{"formula": "Ba2 Bi1 Nb1 O6", "sg": "R-3", "case": "electrons as charge carriers", "xc": "HSE06+SOC", "(S²σ/τ)_max at T = 300 K [×10¹⁰ W/(m K² s)]": 9.5, "(S²σ/τ)_max at T = 600 K [×10¹⁰ W/(m K² s)]": 29, "(S²σ/τ)_max at T = 900 K [×10¹⁰ W/(m K² s)]": 48}